We ran r2SCAN+rVV10 on a neutral Cd vacancy in MgCdZn4S6 (space group R3) (48-atom cell) and found that its total spin moment m<sub>s</sub> of the cell is 2 Bohr magnetons and its largest atomic spin magnetic moment is 0.266 Bohr magnetons.
We ran OFR2 on Gd substituting for Zr in c-Zr3N4 (space group I-43d) (1 in 12) (remark: doubtful) and found that its total spin moment m<sub>s</sub> of the cell is 6.89 Bohr magnetons and its largest atomic spin magnetic moment is 6.605 Bohr magnetons.